formula, symmetry, system, method, vacuum work function [eV]
La2C2O, C2/c, "(010) surface, 6.4 Å film", HSE06, 1.86